According to r2SCAN meta-GGA, KCO₂N₃ [P2₁/c] has a vibrational free energy (50 K) of 105 meV/atom, a vibrational free energy (100 K) of 102 meV/atom, a vibrational free energy (200 K) of 88 meV/atom, a vibrational free energy (298 K) of 68 meV/atom, a vibrational free energy (600 K) of -24 meV/atom and a vibrational free energy (1000 K) of -194 meV/atom.
At the r2SCAN meta-GGA level, Ag₂Zn₃F₈ [C2/m] shows a vibrational free energy (50 K) of 40 meV/atom, a vibrational free energy (100 K) of 36 meV/atom, a vibrational free energy (200 K) of 19 meV/atom, a vibrational free energy (298 K) of -8 meV/atom, a vibrational free energy (600 K) of -132 meV/atom and a vibrational free energy (1000 K) of -355 meV/atom.
At the r2SCAN+U level, Ba₂CrMoO₆ [I4/mmm] shows a vibrational free energy (50 K) of 59 meV/atom, a vibrational free energy (100 K) of 58 meV/atom, a vibrational free energy (200 K) of 48 meV/atom, a vibrational free energy (298 K) of 31 meV/atom, a vibrational free energy (600 K) of -61 meV/atom and a vibrational free energy (1000 K) of -239 meV/atom.
According to r2SCAN+U, Rb₂Nb₆VCl₁₈ [R3̄] has a vibrational free energy (50 K) of 35 meV/atom, a vibrational free energy (100 K) of 31 meV/atom, a vibrational free energy (200 K) of 14 meV/atom, a vibrational free energy (298 K) of -14 meV/atom, a vibrational free energy (600 K) of -142 meV/atom and a vibrational free energy (1000 K) of -370 meV/atom.
According to r2SCAN+rVV10, Cd₃BeSe₄ [P4̄3m] has a vibrational free energy (50 K) of 30 meV/atom, a vibrational free energy (100 K) of 24 meV/atom, a vibrational free energy (200 K) of 1 meV/atom, a vibrational free energy (298 K) of -33 meV/atom, a vibrational free energy (600 K) of -180 meV/atom and a vibrational free energy (1000 K) of -434 meV/atom.
At the r2SCAN+U level, CoInF6 [P-1] shows a vibrational free energy (50 K) of 51 meV/atom, a vibrational free energy (100 K) of 49 meV/atom, a vibrational free energy (200 K) of 36 meV/atom, a vibrational free energy (298 K) of 15 meV/atom, a vibrational free energy (600 K) of -90 meV/atom and a vibrational free energy (1000 K) of -285 meV/atom.
At the r2SCAN+rVV10 level, Cs₂PdI₂Cl₄ [I4/mmm] shows a vibrational free energy (50 K) of 20 meV/atom, a vibrational free energy (100 K) of 12 meV/atom, a vibrational free energy (200 K) of -19 meV/atom, a vibrational free energy (298 K) of -61 meV/atom, a vibrational free energy (600 K) of -234 meV/atom and a vibrational free energy (1000 K) of -523 meV/atom.
At the r2SCAN meta-GGA level, TiSnO₄ [Cm] shows a vibrational free energy (50 K) of 72 meV/atom, a vibrational free energy (100 K) of 71 meV/atom, a vibrational free energy (200 K) of 64 meV/atom, a vibrational free energy (298 K) of 50 meV/atom, a vibrational free energy (600 K) of -28 meV/atom and a vibrational free energy (1000 K) of -186 meV/atom.
At the r2SCAN meta-GGA level, LaScGe [I4/mmm] shows a vibrational free energy (50 K) of 24 meV/atom, a vibrational free energy (100 K) of 19 meV/atom, a vibrational free energy (200 K) of -4 meV/atom, a vibrational free energy (298 K) of -38 meV/atom, a vibrational free energy (600 K) of -188 meV/atom and a vibrational free energy (1000 K) of -445 meV/atom.
At the r2SCAN+rVV10 level, NaAcS₂ [I4₁/amd] shows a vibrational free energy (50 K) of 27 meV/atom, a vibrational free energy (100 K) of 23 meV/atom, a vibrational free energy (200 K) of 1 meV/atom, a vibrational free energy (298 K) of -32 meV/atom, a vibrational free energy (600 K) of -176 meV/atom and a vibrational free energy (1000 K) of -426 meV/atom.
According to r2SCAN+rVV10, Na₄CdP₂ [R3̄m] has a vibrational free energy (50 K) of 29 meV/atom, a vibrational free energy (100 K) of 25 meV/atom, a vibrational free energy (200 K) of 4 meV/atom, a vibrational free energy (298 K) of -28 meV/atom, a vibrational free energy (600 K) of -168 meV/atom and a vibrational free energy (1000 K) of -414 meV/atom.
According to r2SCAN meta-GGA, colquiriite-type LiCaGaF₆ has a vibrational free energy (50 K) of 55 meV/atom, a vibrational free energy (100 K) of 53 meV/atom, a vibrational free energy (200 K) of 43 meV/atom, a vibrational free energy (298 K) of 24 meV/atom, a vibrational free energy (600 K) of -72 meV/atom and a vibrational free energy (1000 K) of -256 meV/atom.